First-principles data

DFT (r2SCAN) predicts that Ni4GeB (C2/c) has a formation energy from the elements of -0.24 eV atom⁻¹.

r²SCAN+rVV10 gives SrCa2P2 (P-3m1) a crystallographic density D_x of 2.69 g/cc, an E_hull (compound itself excluded from the hull) of -39 meV per atom and an atomisation energy per atom of 4.04 eV atom⁻¹.

r²SCANh predicts that CaAl2O(BO3)2 (R-3c) has a calculated direct band gap of 6.35 eV, a crystallographic density D_x of 2.43 g/cc and an E_hull (compound itself excluded from the hull) of 22 meV per atom.

DFT (r2SCAN) predicts that Mn2CoAl2B2 (131) (Cmmm) has a work function Φ of 4.54 eV.

DFT (r2SCAN) gives Nb3P2 (P4/m) a bulk modulus K of 198 GPa.

r²SCAN+U predicts that AlCrF6 (Fm-3m) has a crystallographic density D_x of 3.16 g/cc and an E_hull (compound itself excluded from the hull) of 28 meV per atom.

diffusion Monte Carlo on cohesion (with LDA's fixed nodes) predicts that Al4SiO8 (C2/m) has a cohesive energy E_coh from diffusion quantum Monte Carlo of 6.44 eV atom⁻¹.

DFT (r2SCAN) predicts that the (210) surface of Co2FeSi (Fm-3m) has a work function Φ of 4.45 eV.

When Ba3NiSb2O9 (hexagonal elpasolite, P63mc) is measured, the density is 6.64 g/cm³. DFT (r2SCAN) predicts that Ba3NiSb2O9 (P63/mmc) has a crystallographic density D_x of 6.68 g/cc, an E_hull (compound itself excluded from the hull) of -27 meV per atom and an atomisation energy per atom of 5.02 eV atom⁻¹.

hybrid DFT (HSE06) gives YTa3O9 (P21/m) a calculated direct band gap of 5.09 eV and a calculated band gap with SOC of 4.89 eV.

r²SCAN+rVV10 predicts that Sr2Bi2S5 (Pnma) has a calculated direct band gap of 1.54 eV and a calculated band gap with SOC of 1.04 eV.

DFT (r2SCAN) predicts that Sn5S6 (101) (P-1) has a surface formation energy of 0.16 J/m^2.

r²SCAN+rVV10 predicts that LiZn2InSe4 (I-42m) has a net magnetic moment μ of 0.00 μ_B/atom.

DFT (r2SCAN) predicts that K3SbO4 (P2/c) has a net magnetic moment μ of 0.00 μ_B/atom.

DFT (r2SCAN) predicts that the (21-30) surface of ScFe3B2 (P6/mmm) has a surface formation energy of 2.30 J/m^2.

DFT (r2SCAN) predicts that Sr2TeCl2 (01-13) (P-3m1) has a surface formation energy of 0.29 J/m^2.

DFT (r2SCAN) predicts that KPt2S3 (R-3m) has a ΔE_rxn for S(s) loss of 0.85 eV per S atom and a relative mass loss Δm/m_0 for the first S removal step of 3.1 %.

DFT (r2SCAN) predicts that MnGa2 (P4/mmm) has an atomic volume of 16.3 Å³ per atom.

DFT (r2SCAN) gives the (001) surface of Ba5Ru2O9(O2) (C2/c) a surface formation energy of 0.71 J/m^2.

DFT (r2SCAN) gives Cu2Sb-type MnAlGe (100) a work function Φ of 4.60 eV.

r²SCAN+U+rVV10 predicts that CaCo4(TeO3)4Br2 (C2/c) has a modulus of elasticity in shear of 21 GPa and an elastic modulus of 53 GPa.

r²SCAN+DMFT at 600 K with a fixed double counting, paramagnetic gives MnFe4Ga (P-3m1) (double counting: fixed, bands: r2scan, kelvin: 600) a calculated paramagnetic-phase band gap from dynamical mean-field theory of 0.0 eV, a largest screened local moment along one axis from paramagnetic DMFT of 2.18 μ_B and a largest equal-time local moment ⟨m_z²⟩^(1/2) from dynamical mean-field theory (DMFT) of 2.84 μ_B.

r²SCAN+U gives Fe2TiO5 (Cmcm) an E(lowest non-altermagnetic order) − E(lowest altermagnetic order) of -89.9 meV per magnetic atom.

DFT (r2SCAN) predicts that BaRh2Ge2 (I4/mmm) has a formation energy from the elements of -0.82 eV atom⁻¹.

r²SCAN+rVV10 predicts that Sr2IrO5 (101) (Pnma) has a surface formation energy of 0.88 J/m^2.

DFT (r2SCAN) predicts that NaCaP (P-62m) has an atomic volume of 22.6 Å³ per atom.

a learned potential, in random cells that it relaxed and DFT didn't predicts that MnCoSi2 (P21) (pair: Co Mn) has an ordering energy ΔE_ord from a machine-learned interatomic potential, in cells optimised with that potential and not with DFT of -4 meV per atom.

r²SCAN+rVV10 gives AsS2 (10-1) (P21) a surface formation energy of 0.21 J/m^2.

DFT (r2SCAN) gives the (103) surface of BaPt5Ge2 (Immm) a surface formation energy of 0.91 J/m^2.

DFT (r2SCAN) gives AlNb3O9 (C2/c) a bulk modulus K of 21 GPa.

DFT (r2SCAN) predicts that CaCo2Ge2 (I4/mmm) has a largest atom-resolved magnetic moment of 1.28 μ_B, a μ_0M_s of 0.00 T, an unsigned degree of spin polarisation at E_F of 0.00 % and an energy gain of the FM state over the most stable alternative spin configuration of -9 meV per magnetic atom.

r²SCAN+rVV10 predicts that Ag2SiO3 (P212121) has a calculated energy band gap of 0.98 eV.